With rSCAN, we obtain for KHBr2 (R-3m) (-3.6% uniaxial strain along [1-100], other dimensions held) a calculated band gap of 5.2 eV.
Calculations on rhombohedral Ga4BP5 (R3m) with DFT-r2SCAN yield a lattice constant a of 3.737 Å, a lattice constant c of 46.00 Å, a density of 3.980 g/cm³ and a mean distance to the nearest neighbour of 2.238 Å.